First-principles data

Li7Ge2 (Cmmm, #65) by r2SCAN => resistivity times mean free path along worst axis 158 ×10⁻¹⁶ Ω m²